DFT results

crystal; symmetry; case; theory; average electron effective mass [m_e]
SnCd₄Te₅; R3m, rhombohedral; -; vdW-DF-C09; 0.14
KScTe₂; R-3m, rhombohedral; -; HSE12; 0.56
Pb₄CdS₃Se₂; I4mm, tetragonal; -; mTASK; 0.22
ordered GeSe₀.₅Te₀.₅; -; 2D sheet, uniaxial ε = -1.5% along the shortest lattice translation; HSE06; 0.13